When Cs2Ho2HfTe6 (C2/m) is calculated with r2SCAN+rVV10, the distance to the next valence band is 0.00 eV.
When C9H8INO2S (P-1) is calculated with HSE06, the calculated band gap is 3.58 eV.